Calculated properties

Q: What does GGA-PBE give for Ge2O6TaY (Fm-3m)?
A: The CBM effective mass is 0.29 m0.

Task: estimate the r²SCAN result for CaMnO3 (I4/mcm) (remark: doubtful).
Answer: CBM effective mass 0.37 m0